| compound | case | method | remark | result |
|---|---|---|---|---|
| initially clean Mo(100) with 20.2 Cl atoms added per nm² | recoil ejection of Cl from the surface, one trajectory with 5.484 eV imparted along the outward normal to Cl lying 2.27 Å below the uppermost atom and held to the surface by 1 Cl-Mo bond, 0.79 nm² surface cell at 0 K | r²SCAN molecular dynamics | - | spin moment inside the atomic spheres of the chlorine at 80.87 fs 0.14 Bohr magnetons; spin moment inside the atomic spheres of the chlorine at 96.6 fs 0.21 Bohr magnetons; spin moment inside the atomic spheres of the chlorine at 113.69 fs 0.27 Bohr magnetons; spin moment inside the atomic spheres of the chlorine at 132.02 fs 0.34 Bohr magnetons; spin moment inside the atomic spheres of the chlorine at 151.3 fs 0.39 Bohr magnetons |
| α-cristobalite SiO2(101) with 4.9 single silanols per nm² | band of the Hf-Cl stretch of Cl bonded to Hf (the higher in wavenumber of 2 such; one mode per cell) at the reacting site after the step O-HfCl3* + MeOH → O-HfCl2(OMe)* + HCl (earlier: HfCl4 binds at O-H and loses Cl as HCl), 1.6 nm² cell | DFT (PBEsol) | not checked against measurements; the product may have lower forms; less sure, as it couples to atoms that were held; rough, from few k-points | IR intensity per cell summed over both in-plane directions 34 km/mol |